Calculated properties

Within HSE06+D3(BJ), a neutral Bi-on-Sb antisite defect (site 2 of 2) in Bi₄Sb₂SeTe₈ (space group P3m1, trigonal) (45-site supercell, all Δμ = 0 relative to the elemental phases) (remark: doubtful: it includes the strain energy of another functional's geometry) is found to have an energy of formation of -0.4 eV.

Within HSE03, the (110) surface plane of Mg₃IrAu₂ (space group P4/mmm, tetragonal) (8.8 Å thick) (remark: doubtful: it includes the strain energy of another functional's geometry) is found to have a surface formation energy of 1.2 J/m².

Within rev-vdW-DF2, a sheet of PtTa2S6 (space group C2/m) (2 layers) is found to have a cleaving energy of 0.5 J/m².

Within r²SCAN, ZrIr₂Cu (space group P4/mmm, tetragonal) is found to have a mean density of states in a window of roughly ±0.4 eV centred on EF of 0.689 states/eV per atom.

The (010) surface plane of In₂Al₂AsSb₃ (space group P1, triclinic) (6.6 Å thick) was studied in GGA-PBEsol, where its CBM depth below vacuum equals 4.7 eV.

The (010) surface plane of Mg₃Ga₂Al (space group Ibam, orthorhombic) (21.3 Å thick) was studied in r²SCAN (remark: doubtful), where its mean density of states in a window of roughly ±0.2 eV centred on EF equals 0.295 states/eV per atom.

The (101) surface plane of La₂Pd₂Ge (space group P4/mbm, tetragonal) (10.6 Å thick) was studied in MACE-MPA-0 (machine-learned potential), where its surface formation energy equals 0.8 J/m².

Within HISS, Cs3RbSc4S8 (space group R3m) is found to have a theoretical bandgap of 3.2 eV.

Within GGA-PBEsol, Zr₆Mo₃W (space group Amm2, orthorhombic) (remark: doubtful: it relaxed to a cell whose proportions differ from the given one's by over 8%) is found to have a formation energy of 0.1 eV per atom.

YSeF (space group P6₃/mmc, hexagonal) was studied in HSE06, where its theoretical widest gap in the density of states around EF equals 2.694 eV and its theoretical HOMO-LUMO gap equals 2.694 eV.

Within r²SCAN, Ru₂PtCuAl₂ (space group P4/mmm, tetragonal) is found to have a unit-cell parameter a of 3.015 Å and a lattice parameter c of 8.827 Å.

Within GGA-PBEsol, the (11-20) surface of Y3C2 (space group P-3m1) (3.6 Å film) (remark: doubtful: the cell may not be fully relaxed) is found to have a work function of 2.1 eV.

The (010) surface plane of SnO (space group P2₁2₁2₁, orthorhombic) (10.9 Å thick) was studied in sX-LDA, where its ionization potential equals 5.3 eV. When SnO (P4/nmm) is measured, the ionisation energy is 4.65 eV (film, p-type, measured in air, photoelectron spectroscopy in air).

A Nb substitutional on Sn (site 1 of 2) in SnSi₃C₂Ge₂ (space group Pm, monoclinic) (site fraction 1/4) was studied in PET-OMAD-S (machine-learned potential), where its substitution energy equals 0.3 eV.

The (010) surface plane of MnCu₂Zn₆ (space group C2/m, monoclinic) (7.6 Å thick) was studied in HSE12 (remark: not the ground state), where its total magnetic moment per atom equals 0.5 Bohr magnetons per atom.

The (010) surface plane of Cs₂PbZn₂S₄ (space group C2/m, monoclinic) (4.0 Å thick) was studied in HSE03+SOC, where its theoretical bandgap equals 2.7 eV.

The (101) surface plane of Zr₃Pd₂Al (space group P4/mmm, tetragonal) (11.7 Å thick) was studied in GGA-PBEsol, where its work function equals 3.9 eV.

Within HSEsol, a (010) film of CrRh2 (about 14 Å thick ({10-10} on the underlying hexagonal axes), with Ir for the outermost Rh) is found to have a mean density of states in a window of roughly ±0.2 eV centred on EF of 0.891 states/eV per atom.

Cd2Si2AsP3 (space group C2) was studied in r²SCAN, where its mean atomic volume equals 22 Å3/atom.

Within HSE06, a Ca substitutional on K in K₂B₂ZrO₆ (space group R3̄m, rhombohedral) (site fraction 1/8) (remark: doubtful: it includes the strain energy of another functional's geometry) is found to have a substitution energy of 0.8 eV.

Within HSE06, a Li substitutional on Zn (next to 2 Ag, 2 Ti and 8 Zn) in TiAgZn₆ (space group P4/mmm, tetragonal) (site fraction 1/24) is found to have a substitution energy of 0.0 eV.

The (010) surface plane of Mg₂Pt₃Pd₈ (space group P1̄, triclinic) (5.9 Å thick) was studied in r²SCAN, where its surface formation energy equals 1.7 J/m².

Within DD-r2SCANH, a Si substitutional on N in H₆NC₂OCl (space group P2₁/m, monoclinic) (site fraction 1/4) is found to have a theoretical HOMO-LUMO gap of 4.921 eV, a net spin magnetisation per cell of 1 Bohr magnetons and a largest local magnetic moment (spin contribution) of 0.268 Bohr magnetons.

The (100) surface plane of MgZn₄Se₅ (space group I4̄, tetragonal) (9.0 Å thick) was studied in r2SCAN+D4+SOC (remark: doubtful: it includes the strain energy of another functional's geometry), where its surface formation energy equals 0.9 J/m².